Computed values

[r²SCAN+rVV10] oxygen-deficient brookite TiO2 with 1 O vacancy and 2 Ti-site Bi per 8 f.u., lowest-energy config. found, stress σ = 0, s.g. P1 (remark: not checked against measurements; the brookite cell is partly reconstructed; the brookite cell's phonons weren't tested): mean distance between bismuth and its coordinating neighbours = 2.331 Å, CN_eff(Bi) = 5.7, mean distance between titanium and its coordinating neighbours = 1.931 Å, CN_eff(Ti) = 5.3